We ran r2SCAN on Be$_{2}$SeS (P$\bar{4}$m2, tetragonal) and found that its rms displacement at 298 K (Be, c) is 0.088 Å, its rms displacement at 298 K (Be, perpendicular to c) is 0.087 Å, its rms displacement at 298 K (Se, c) is 0.072 Å, its rms displacement at 298 K (Se, perpendicular to c) is 0.071 Å, its rms displacement at 298 K (S, c) is 0.073 Å and its rms displacement at 298 K (S, perpendicular to c) is 0.073 Å.

We ran r2SCAN+rVV10 on Li2TeO3 (C2/c) and found that its rms displacement at 298 K (Li, a) is 0.121 Å, its rms displacement at 298 K (Li, b) is 0.105 Å, its rms displacement at 298 K (Li, c) is 0.134 Å, its rms displacement at 298 K (Te, a) is 0.094 Å, its rms displacement at 298 K (Te, b) is 0.087 Å and its rms displacement at 298 K (Te, c) is 0.095 Å.

We ran r2SCAN+U on MnVO(PO4) (P-1) and found that its rms displacement at 298 K (Mn, a) is 0.073 Å, its rms displacement at 298 K (Mn, b) is 0.086 Å, its rms displacement at 298 K (Mn, c) is 0.088 Å, its rms displacement at 298 K (V, a) is 0.064 Å, its rms displacement at 298 K (V, b) is 0.070 Å and its rms displacement at 298 K (V, c) is 0.067 Å.

We ran r2SCAN on K$_{3}$NpO$_{6}$ (P2$_{1}$/c, monoclinic) and found that its rms displacement at 298 K (K, a) is 0.146 Å, its rms displacement at 298 K (K, b) is 0.148 Å, its rms displacement at 298 K (K, c) is 0.135 Å, its rms displacement at 298 K (Np, a) is 0.096 Å, its rms displacement at 298 K (Np, b) is 0.091 Å and its rms displacement at 298 K (Np, c) is 0.089 Å.

We ran r2SCAN on paracelsian-type Ga$_{2}$SrSi$_{2}$O$_{8}$ and found that its rms displacement at 298 K (Sr, a) is 0.090 Å, its rms displacement at 298 K (Sr, b) is 0.085 Å, its rms displacement at 298 K (Sr, c) is 0.102 Å, its rms displacement at 298 K (Ga, a) is 0.079 Å, its rms displacement at 298 K (Ga, b) is 0.075 Å and its rms displacement at 298 K (Ga, c) is 0.081 Å.

We ran r2SCAN+U on Fe$_{4}$Sr$_{4}$O$_{11}$ (Cmmm, orthorhombic) and found that its rms displacement at 298 K (Sr, a) is 0.087 Å, its rms displacement at 298 K (Sr, b) is 0.076 Å, its rms displacement at 298 K (Sr, c) is 0.079 Å, its rms displacement at 298 K (Fe, a) is 0.058 Å, its rms displacement at 298 K (Fe, b) is 0.061 Å and its rms displacement at 298 K (Fe, c) is 0.061 Å.

When Pt$_{2}$BaS$_{4}$ (P2$_{1}$/m, monoclinic) is calculated with r2SCAN, the rms displacement at 298 K (Ba, a) is 0.123 Å, the rms displacement at 298 K (Ba, b) is 0.130 Å, the rms displacement at 298 K (Ba, c) is 0.107 Å, the rms displacement at 298 K (Pt, a) is 0.076 Å, the rms displacement at 298 K (Pt, b) is 0.077 Å and the rms displacement at 298 K (Pt, c) is 0.098 Å.

When ScKSeS (R3m, rhombohedral) is calculated with r2SCAN, the rms displacement at 298 K (K, c) is 0.112 Å, the rms displacement at 298 K (K, perpendicular to c) is 0.125 Å, the rms displacement at 298 K (Sc, c) is 0.096 Å, the rms displacement at 298 K (Sc, perpendicular to c) is 0.089 Å, the rms displacement at 298 K (Se, c) is 0.089 Å and the rms displacement at 298 K (Se, perpendicular to c) is 0.089 Å.

When CuRb$_{5}$O$_{2}$Te (P4/mmm, tetragonal) is calculated with r2SCAN+rVV10, the rms displacement at 298 K (Te, c) is 0.152 Å and the rms displacement at 298 K (Te, perpendicular to c) is 0.145 Å.

When V$_{2}$Mg$_{2}$O$_{7}$ (C2/m, monoclinic) is calculated with r2SCAN, the rms displacement at 298 K (O, a) is 0.126 Å, the rms displacement at 298 K (O, b) is 0.108 Å and the rms displacement at 298 K (O, c) is 0.111 Å.

When Bi$_{10}$Te$_{3}$ (R$\bar{3}$m, rhombohedral) is calculated with r2SCAN+rVV10, the rms displacement at 298 K (Bi, c) is 0.137 Å, the rms displacement at 298 K (Bi, perpendicular to c) is 0.120 Å, the rms displacement at 298 K (Te, c) is 0.115 Å and the rms displacement at 298 K (Te, perpendicular to c) is 0.105 Å.

When Na$_{3}$AlH$_{2}$P$_{2}$O$_{9}$ (C2/m, monoclinic) is calculated with r2SCAN, the rms displacement at 298 K (O, a) is 0.097 Å, the rms displacement at 298 K (O, b) is 0.100 Å and the rms displacement at 298 K (O, c) is 0.102 Å.